compound; system; functional; remark; quadrupole coupling C_Q of ¹⁷O [MHz]
InGaZnO4 (amorphous, quench rate = 3 K/ps); "O atom (bonded to 2 In and 2 Zn; 3.35 Å from the defect) at an O vacancy (charge +2; the missing O was bonded to 1 Ga and 2 Zn; nearest metals Ga at 2.0 Å, Zn at 2.1 Å, Zn at 2.7 Å, Ga at 3.1 Å and Ga at 3.1 Å)"; LAK on r2SCAN geometries; "such values missed their lab check; a learned potential made the glass; the structure isn't a minimum in HSE06; includes a lasting rearrangement of the glass"; -2.15